First-principles data

Q: What does ωB97X-D3(BJ) give for the gas-phase reaction Hf(CH3)2Cp2 + cyclo[OSiH2OSiH2OSiH2OSiH2] → Hf(OSiH2OSiH2OSiH2OSiH2CH3)(CH3)Cp2 (second reactant: a molecular model of a siloxane ring of four Si; surface modeled: silica)?
A: The q_Hirshfeld(Hf) in the product is 0.58 e and the Hirshfeld charge q(Si) at the product's reaction site is 0.41 e.

Task: estimate the ωB97X-D3(BJ) result for the gas-phase reaction HfCpCl3 + cyclo[OSiH2OSiH2] → Hf(OSiH2OSiH2Cl)CpCl2 (second reactant: a molecular model of a siloxane ring of two Si; surface modeled: silica).
Answer: q_Hirshfeld(Hf) in the product 0.64 e and Hirshfeld charge q(Si) at the product's reaction site 0.43 e